DFT results

[LAK on r2SCAN geometries] amorphous In-Zn oxide (In:Zn = 1:3), O atom (bonded to 2 In and 2 Zn; 3.17 Å from the defect) at an O vacancy holding one H (charge +1; as H on metal; the missing O was bonded to 1 In and 3 Zn; nearest metals Zn at 1.8 Å, Zn at 2.0 Å, In at 2.4 Å, Zn at 2.5 Å and Zn at 3.0 Å) (remark: such values missed their lab check; a learned potential made the glass): ¹⁷O quadrupole coupling C_Q (eQV_zz/h) = -2.99 MHz
[PBEsol on HSE06 geometries] rutile GeO2 (space group P42/mnm), Cr on Ge's site, charge 0, spin 1, about D2h symmetry, nucleus: O with 2 Ge at 1.87 to 1.91 Å and 1 Cr at 1.89 Å, 1.89 Å from the atom with the most spin, mean of 4 alike: a_iso(¹⁷O) = 2.45 MHz, anisotropic ¹⁷O hyperfine coupling constant b (A∥ = a + 2b) = 1.44 MHz, oxygen-17 quadrupole coupling constant (QCC) = 5.85 MHz, atomic spin population (Voronoi partitioning) = 0.020 electrons
[transition-state theory on r2SCAN+rVV10 with RPBE's prefactor] single Zr adatom at an A step (with a square microfacet) of Ni(111) (remark: this method missed its lab check on barriers; only a scale, as the barrier is under 3 kT): rate constant k(25 °C) per path for terrace hops = 1.6e+11 s⁻¹, rate constant k(100 °C) per path for terrace hops = 2.7e+11 s⁻¹, rate constant k(250 °C) per path for terrace hops = 4.8e+11 s⁻¹, rate constant k(400 °C) per path for terrace hops = 6.7e+11 s⁻¹
[r2SCAN+rVV10//rev-vdW-DF2] the reaction SiH4* → SiH3* + H* on Ru/Si-terminated CsCl-type RuSi(110) precovered with 16.5 Ru per nm², 0.97 nm² cell (remark: the same calculation in rev-vdW-DF2 missed its lab check on clean surfaces' barriers; the program warned about an electronic state; may include the slab's own magnetism; no saddle, as the path falls straight to the products; a reactant or product has no intact minimum; further bonds break past the saddle): highest energy on the proposed pathway, referenced to products adsorbed on separate slabs = 0.28 eV
[DFT (LDA)] Hf0.5Zr0.5O2, polar orthorhombic phase (Pca21), epitaxially strained to the (101) plane of the polar phase at -2% biaxial strain, in its own lowest-energy orientation, single Hf16Zr16O64 SQS (remark: not checked against measurements): energy relative to the polar orthorhombic Pca2_1 film = 0.0 meV per formula unit
[DFT-HSE06] wurtzite GaN, point defect Ir_Ga, charge 0, spin 1, about Cs symmetry, nucleus: Ir with 4 N at 2.02 to 2.13 Å, part of the defect and with the most spin (remark: transition-metal guests' couplings missed their lab check; much of the isotropic part may be the PAW potential's error; the PAW potential made test molecules' isotropic parts too large; the orbital term is left out, and may be large; the isotropic part lacks core polarization; in a test radical the isotropic part was over 25% off the all-electron value): smallest-magnitude principal component of the Ir-193 HFC tensor = -43.1 MHz, intermediate-magnitude principal component of the Ir-193 HFC tensor = -47.2 MHz, largest-magnitude principal value of the ¹⁹³Ir hyperfine tensor = -94.7 MHz
[r2SCAN on r2SCAN+rVV10 geometries] dehydrated amorphous SiO2 surface exposing strained silicon atoms and bearing 1.4 free OH groups per square nanometer, C atom (bonded to H, 2 C and Co; one of 5 alike) of intact adsorbed CoCp(CO)2, surface coverage 0.69 nm⁻² (remark: one small patch, and a learned potential made the glass; the surface is metastable, as it has a lower form; at best metastable, as a reacted form is lower): net Bader charge of the carbon atom in the ground state = -0.05 e, atoms-in-molecules (AIM) charge on C with the core vacancy present and its charge counted = -1.23 e, increase in the adsorbate's Bader electron population with the core hole (an overestimate of the charge transfer) = 0.18, max–min spread in initial-state C 1s chemical shifts among like atoms = 0.26 eV
[DFT (LDA)] a parallel bilayer of CdI2-type ZnCl2 on PtS2 in AbC BcA stacking, sites lettered from the bottom, anions in capitals, strained to a common lattice (remark: not checked against measurements): calculated energy gap = 1.75 eV
[DFT-r2SCAN] amorphous indium zinc oxide with an atomic In:Zn ratio of 5:1, Zn atom (bonded to 4 O; 3.56 Å from the defect) at an O vacancy holding one H (charge +1; as H on metal; the missing O was bonded to 4 In; nearest metals In at 2.0 Å, In at 2.4 Å, In at 2.4 Å, In at 2.9 Å and In at 3.4 Å) (remark: such values missed their lab check; a learned potential made the glass): ⁶⁷Zn quadrupolar coupling constant C_Q = 11.8 MHz, asymmetry parameter η of the electric field gradient tensor = 0.48
[r2SCAN on HSE06 geometries] rutile SnO2 (space group P42/mnm), Zn on Sn's site, charge +2, spin 2, about C2v symmetry, nucleus: Zn with 4 O at 1.93 to 2.08 Å, part of the defect, 2.33 Å from the atom with the most spin (remark: a lower, rearranged state exists; the isotropic part lacks core polarization): a_iso(⁶⁷Zn) = -12.5 MHz, ⁶⁷Zn anisotropic hyperfine constant b (A∥ = a + 2b) = 1.74 MHz
[rev-vdW-DF2] outward diffusion of B at the Al/Co-terminated CoAl(110) surface, 1.5 B atoms/nm², from its most stable site 2.15 to 4.3 Å deep to that up to 2.15 Å deep (remark: not checked against measurements; a whole plane shifted sideways, so it may depend on the slab's size; not the effective barrier, as the route passes a lower minimum that would trap the atom): transition-state energy relative to the initial state, excluding zero-point energy = 0.59 eV
[DFT-r2SCAN] Ni2Al3 (space group P-3m1, No. 164), point defect Si_Al, most stable of the symmetry-inequivalent sites: partial charge on silicon from Bader analysis = 0.15 e, Si magnetic moment = 0 Bohr magnetons, relaxation volume = -3.0 Å3, d_min(Si-Ni) = 2.35 Å, d_min(Si-Al) = 2.89 Å